Computed values

compound; space group; case; functional; surface energy [J m⁻²]
NaTbSe2; R-3m; (11-20) surface, 8.2 Å film; DFT-PBEsol; 0.74